Simulation summary

the reaction cyclo[CH(SiI)CHCHCHCH]* → (Cp)* + SiI* on Si-terminated hexagonal MoSi2(10-11) was studied in harmonic transition-state theory on optB88-vdW//rev-vdW-DF2 (remark: the same calculation in rev-vdW-DF2 missed its lab check on barriers; the surface itself rearranges), where its log₁₀ of the forward rate constant k_f (s⁻¹) at 200 °C equals 4.2, its log₁₀ of the forward rate constant k_f (s⁻¹) at 300 °C equals 5.9, its log₁₀ of the forward rate constant k_f (s⁻¹) at 400 °C equals 7.0 and its common logarithm of the rate constant of the back reaction in s⁻¹ per site, at 300 °C and unit coverages equals 8.5.

A Zn atom (neighbours O at 1.91, 1.92 and 2.00 Å; H at 1.69 Å; nearest metal In at 3.02 Å; 1.69 Å from the defect) at an O vacancy holding two H (charge 0; as two H on metals; the missing O was bonded to 3 In and 1 Zn; nearest metals In at 2.1 Å, Zn at 2.3 Å, In at 2.5 Å, In at 2.6 Å and Zn at 3.4 Å) in amorphous In-Ga-Zn oxide (In:Ga:Zn = 1:1:2) was studied in r²SCAN ΔSCF (remark: not checked against measurements; a learned potential made the glass; includes a lasting rearrangement of the glass), where its Zn 2p binding energy relative to the average for zinc in the defect-free film equals 0.48 eV.

Within rev-vdW-DF2, the reaction NbBr2* + H* → NbBr* + HBr* on Si-terminated NbSi2(10-12) (remark: this method puts whole depositions too far uphill; the surface itself rearranges) is found to have a reaction energy E_rxn, non-interacting separate adsorbates of 1.75 eV.

Within r²SCAN + Landauer transport, interstitial O at the Σ5(210)[001] STGB in CsCl-type RuAl (2.51 solute atoms/nm²) (remark: this method missed its lab check on pure metals' clean boundaries; may not be converged) is found to have a Δγ_GB (specific resistance change from the clean GB) of 0.27 fΩ m², an area-normalized resistance of 2.08 fΩ m², an electron reflection coefficient R (mean) of 73.5 % and an area-normalized Landauer conductance of 0.3542 ×10¹⁵ S/m².

the aqueous cleavage of the In-O bond of In(OH)2(H2O)-OIn(OH)2(H2O) (a cluster model of In2O3) by H3PO4 (3 further explicit waters, etchant at 1 mol/L, a path on which the metal first binds the new group) was studied in ωB97M-V/SMD//B3LYP-D4 (remark: this method missed its lab check; the change with temperature is unreliable; the metal has fewer neighbors than in many solids, so may react far more easily than its film; the metal may hold too few waters; ωB97M-V's barriers on metals are below measured ones; forms with a further bridge, which can be much lower, were left out), where its Gibbs free energy of activation ΔG‡ at 80 °C for the greatest climb from the reactants or any previously reached minimum equals 32.4 kJ mol⁻¹, its log10 of the Eyring rate constant per bond (s⁻¹) at 80 °C and 1 M etchant equals 8.1, its Gibbs free energy of activation ΔG‡ at 160 °C for the greatest climb from the reactants or any previously reached minimum equals 33.3 kJ mol⁻¹ and its log10 of the Eyring rate constant per bond (s⁻¹) at 160 °C and 1 M etchant equals 8.9.

Within HSE06 on r²SCAN+rVV10 geometries, wurtzite AlN with Mg on 4.17% of the cation sites and V on 2.08% of the cation sites (stress-free, one quasi-random Al45Mg2VN48 cell) (remark: this method missed its lab check) is found to have a theoretical bandgap (counting any defect levels) of 2.82 eV.

Within DFT (r2SCAN), B2 Zr1 [P6/mmm, no. 191] (AlB2-type, (11-22)[11-2-3] shear, other stress components relaxed) (remark: past the first instability in r2SCAN) is found to have a true shear stress τ at γ = 21% of 34.7 GPa, a true shear stress τ at γ = 24.5% of 39.1 GPa, a true shear stress τ at γ = 28% of 42.9 GPa, a true shear stress τ at γ = 31.5% of 45.5 GPa, a true shear stress τ at γ = 35% of 46.5 GPa and a true shear stress τ at γ = 38.5% of 45.3 GPa.

The reaction N-H* + LaCp3 → N-La(C5H5)2* + CpH (LaCp3 = tris(cyclopentadienyl)lanthanum) on amorphous Si3N4 with surface densities of 4.3 NH2 and 4.3 NH per nm² (1.16 nm² of surface per supercell) was studied in rev-vdW-DF2//r²SCAN+rVV10 (remark: r2SCAN+rVV10 missed its lab check on barriers; crowded by its periodic images; its edge-sharing tetrahedra may be unusually reactive; one patch of a glass that a learned potential made; the slab has a lower form), where its E_TS − E_IS, with the adsorbed state as initial state (IS) equals 0.97 eV and its E_TS relative to the separated reactants equals -0.45 eV.

amorphous HfO2 with 6.7 OH per nm², after replacing 5.0 OH per nm² by Cl (1.20 nm² cell) was studied in r²SCAN+rVV10 (remark: a rebuilt layer, which a real surface needn't reach; one patch of a glass that a learned potential made), where its initial-state mean Bader charge of the surface hafnium atoms that go on to bond 1 added Cl equals 2.72 e, its average Bader charge on surface Hf atoms with 1 added Cl, after surface modification equals 2.67 e, its mean interatomic distance, prior to modification, along the Hf–O back bonds that stay intact, for surface Hf binding 1 added Cl equals 2.146 Å and its mean Hf–O back-bond length after modification, intact back bonds of surface Hf bonded to 1 added Cl equals 2.155 Å.

Within transition-state theory on rev-vdW-DF2//r²SCAN+rVV10, tricarbonyl(trimethylenemethane)ruthenium adsorbed on a full inhibitor layer of (dimethylamino)trimethylsilane (bound by SiMe3(NMe2) → SiC5H14N* + ½ H2; 2.0 per nm²) on clean W(110) (1.48 nm² slab cell, gas phase at 10 Pa) (remark: not checked against measurements; it binds more strongly between the inhibitors; with estimated vibrations) is found to have a log10 of the equilibrium fractional coverage by the intact molecule at 250 °C, ignoring reactions of -11.7.

Within one-shot HSE06 on r²SCAN+rVV10 orbitals and geometries, a free-standing (100) film of 6 cation layers cut from β (C2/m) Ga2O3 (indexed on a 12.2 × 3.0 × 5.8 Å cell, 2×1 cell, with 2 × (O replaced by NH) on each face per 35 Å² cell) (remark: not checked against measurements) is found to have a surface energy σ (mean of both faces, relative to the crystal and free NH3 and H2O at 0 K) of 0.86 J m⁻², an energy relative to the bulk β (C2/m) phase and free NH3 and H2O at 0 K of 158.8 meV per cation and a reaction energy relative to the bare film per O replaced by NH, with NH3 consumed and H2O released (negative if favorable) of 0.359 eV.

Within rev-vdW-DF2, the reaction Ta(NH2)Cl2* → Ta(NH2)Cl* + Cl* on N-terminated ε-TaN(10-11) is found to have a Ta-Cl bond length in the transition state (breaking bond) of 3.04 Å, a ν‡ (magnitude of the imaginary frequency, fixed slab) of 79 cm-1, a total net Bader charge of the adsorbed species in the TS geometry of 0.00 e and a ZPE correction to E_a,fwd of -0.01 eV.

An In atom (bonded to 6 O at 2.08 to 2.31 Å) in amorphous In-Ga-Zn oxide (In:Ga:Zn = 3:1:1) (defect-free, quenched sample 4) was studied in LAK on r²SCAN geometries (remark: such values missed their lab check, which had only other elements; a learned potential made the glass), where its ¹¹⁵In nuclear quadrupole coupling constant (C_Q) equals 199 MHz.

Within DFT (r2SCAN), a Zn atom (bonded to 4 O; 3.71 Å from the defect) at an O vacancy (charge +2; the missing O was bonded to 1 Ga and 2 Zn; nearest metals Zn at 1.9 Å, Ga at 2.1 Å, Zn at 2.6 Å, Zn at 2.8 Å and Zn at 3.3 Å) in amorphous InGaZnO4 (remark: such values missed their lab check; a learned potential made the glass) is found to have a ⁶⁷Zn quadrupole coupling constant (C_Q) of 21.3 MHz and an electric field gradient asymmetry parameter of 0.69.

Within r²SCAN-D4//ωB97X-D3(BJ), the gas-phase ligand exchange IrCp(CO)2 + AlCl3 → IrCl(CO)2 + AlCpCl2 (remark: not checked against measurements) is found to have a ΔH of reaction at 298 K of 134.9 kJ mol⁻¹.

One Ar atom in amorphous Nb2O5 network (at the migration bottleneck of one glass model, inside a ring with 6 Nb and 6 O members, centred 1.82 Å from the nearest atom before gas insertion, tightest contact 2.63 Å from guest Ar to host O) was studied in r²SCAN on r²SCAN+rVV10 geometries (remark: not checked against measurements; a learned potential made the glass; bonds of the glass change; the top is approximate, as no saddle converged), where its overall permeation barrier along the optimal minimum-energy path (MEP) through the glass, referenced to the isolated gas species equals 2.09 eV and its energy barrier for diffusion along the easiest path through the glass (highest point minus lowest-energy site) equals 1.72 eV.

Within r²SCAN on HSE06 geometries, a Cu-on-Zn substitution (Cu_Zn) in wurtzite ZnO [P63mc, no. 186] (charge +1, spin 1, about C1 symmetry, nucleus: Cu with 4 O at 1.88 to 1.91 Å, part of the defect and with the most spin) (remark: not checked against measurements; the sign means little, as η is near 1) is found to have a ⁶³Cu quadrupole coupling constant C_Q of -49.0 MHz.

Within r²SCAN+rVV10, silicon-doped tetragonal ZrO2 (P42/nmc) with 6.25% of cation sites taken by Si and 1.56% of O sites empty without charge compensation (cell and ions relaxed to zero stress, single Zr30Si2O63 SQS cell) (remark: not checked against measurements) is found to have a bulk modulus K (VRH) of 184 GPa and a shear modulus (Voigt–Reuss–Hill average) of 48 GPa.

the gas-phase electron-impact dissociative ionization e + SiH2(CO) → SiH2⁺ + CO + 2e was studied in B2GP-PLYP-D3(BJ)//ωB97X-D3(BJ) (remark: not checked against measurements), where its 0 K thermochemical threshold energy equals 9.95 eV.

Ge2 Rh2 Y1 [I4/mmm, no. 139] (r²SCAN geometry) was studied in r²SCAN+SOC + Boltzmann transport with a constant relaxation time (remark: the same calculation in r2SCAN missed its lab check on Hall coefficients for a constant mean free path; a component's sign depends on the scattering that is assumed), where its ordinary R_H (B ∥ a, B → 0, 295 K) equals 7.42 ×10⁻¹⁰ m³/C, its ordinary Hall coefficient R_0 in the low-field limit (T = 295 K, H ∥ c, negative for electrons) equals 7.01 ×10⁻¹⁰ m³/C and its directionally averaged low-field Hall coefficient R_0 at T = 295 K equals 7.28 ×10⁻¹⁰ m³/C.

MeSH adsorbed on bare TiN(100) (coverage 0.86 per nm², intact) was studied in RPBE (remark: the same calculation in r2SCAN+rVV10 missed its lab check), where its adsorption energy, defined as E(adsorbate/surface) − E(surface) − E(free adsorbate) equals -0.13 eV.

a single gas-phase pair of neutral Cu and In atoms (lowest electronic state found, head-on collision, vs. center-of-mass energy) was studied in scalar-relativistic Hartree-Fock (remark: not checked against measurements), where its r_min at 1 eV equals 2.124 Å, its r_min at 3 eV equals 1.910 Å, its r_min at 10 eV equals 1.630 Å, its r_min at 30 eV equals 1.376 Å, its r_min at 100 eV equals 1.108 Å and its r_min at 300 eV equals 0.863 Å.

The reaction O-H* + Mo(NMe2)4 → O-Mo(NMe2)3* + HNMe2 (Mo(NMe2)4 = tetrakis(dimethylamido)molybdenum) at a full inhibitor layer of aniline (bound by aniline + OH* → C6H6N* + H2O; 4.5 per nm²), less one molecule per cell, on amorphous Al2O3 with 7.2×10¹⁴ OH/cm² (1.11 nm² slab cell, gas phase at 10 Pa) was studied in transition-state theory on optB88-vdW//r²SCAN+rVV10 (remark: not checked against measurements; from a constrained structure, not a true saddle; one patch of a glass that a learned potential made; the final products' energy is unknown; the slab has a lower form; with estimated vibrations), where its log10 of the net turnover frequency in s⁻¹ at 150 °C, neglecting competing reactions equals -56.8, its log10 of the net turnover frequency in s⁻¹ at 250 °C, neglecting competing reactions equals -46.9 and its log10 of the net turnover frequency in s⁻¹ at 350 °C, neglecting competing reactions equals -40.3.

Within transition-state theory on rev-vdW-DF2//r²SCAN+rVV10, the reaction CoCp(CO)2 → Co(C5H5)(CO)* + CO (CoCp(CO)2 = dicarbonyl(cyclopentadienyl)cobalt) on Cu2O(100) with a bridging OH density of 5.6 nm⁻², as a model of the native oxide on Cu (1.43 nm² slab cell, gas phase at 10 Pa) (remark: this method missed its lab check on sticking probabilities; a structure isn't fully relaxed) is found to have a log10 of the net turnover frequency in s⁻¹ at 150 °C, neglecting competing reactions of -11.0, a log10 of the net turnover frequency in s⁻¹ at 250 °C, neglecting competing reactions of -8.5, a log10 of the net turnover frequency in s⁻¹ at 350 °C, neglecting competing reactions of -6.9 and a log10 of the net turnover frequency in s⁻¹ at 450 °C, neglecting competing reactions of -5.9.

P on a lattice site (P_Ge) in diamond-cubic Ge (Td-symmetric defect with net charge +1, using measured cell parameters) was studied in RPBE, where its average distance between the defect P and its 4 neighbouring Ge atoms in a supercell of 64 lattice sites sampled at a single k-point equals 2.419 Å.

interstitial C at the coincidence interface of tetragonal MoSi2(110) with Ti(0001) (one solute atom per 0.71 nm², matched at 4:9 surface cells, rotated by 0.1°, Ti strained by 2.8% and 2.5%) was studied in RPBE (remark: not checked against measurements; an idealized interface, with no sites tried inside the Ti), where its ΔE_seg for the preferred segregation site, vs an interstitial site in bulk MoSi2 (<0 = bound) equals -4.81 eV.

Within RPBE, a single Ag adatom on bare ZrN(100) (unreacted with the surface) (remark: the same calculation in r2SCAN+rVV10 missed its lab check) is found to have a −E_ads, relative to the free atom (positive for stable adsorption) of 1.47 eV.

Within ωB97M-V//ωB97X-D3(BJ), CO neutral loss (Fe(CO)3(NH3)⁻ → Fe(CO)2(NH3)⁻, gas phase) (remark: not checked against measurements; spin-contaminated; a ground state's spin is unsure) is found to have a 0 K dissociation energy of 1.61 eV.

A Ga atom (bonded to 6 O at 1.82 to 2.18 Å; 2.2 Å into the β-Ga2O3 from the interface) in a stack of amorphous SiO2 on the (010) surface of β-Ga2O3 was studied in HSE06 ΔSCF (remark: atoms' shifts narrowly missed their lab check; one small model of the interface), where its Ga 2p BE shift vs. the mean BE inside β-Ga2O3 equals 0.11 eV.

Within DFT (r2SCAN), an isolated [110] wire in vacuum, 1.21 nm in diameter, of Al1 Ir1 [Pm-3m, no. 221] (modeled as a periodic Al18Ir18 cell of 36 atoms) (remark: magnetic here, unlike the bulk, perhaps spuriously; functionals differ widely on its moments) is found to have a density of states at the Fermi level of 0.446 states/(eV atom).

The etch step (*Ge)(*Si)SiCl2 + Cl(g) → (*Si)SiCl3 + *Ge• (Cl• breaking the Si-Ge back bond, from the Si side; once the site has reacted with 1 Cl2; Ge in place of one of the site's Si neighbours) on Si(100) 2×1 with both atoms of every dimer bearing one Cl (periodic surface cell, 1.18 nm² in area) was studied in HSE06-D3(BJ)//r²SCAN+rVV10 with a ωB97M-V cluster correction (remark: r2SCAN+rVV10 missed its lab check on barriers; includes the strain of a crowded layer; semilocal DFT tends to lower or remove radicals' barriers; without the halogen atom's spin-orbit coupling), where its transition state energy with respect to the separated reactants equals -0.14 eV.

Within DD-r²SCAN, a Mn-on-Ga substitution (Mn_Ga) in wurtzite GaN [P63mc, no. 186] (total spin moment of 2 μB in the +2 charge state and 3 μB in the +1 charge state) (remark: such values missed their lab check) is found to have a luminescence band width at 0 K for capture of an electron by the defect with charge +2 of 0.53 eV.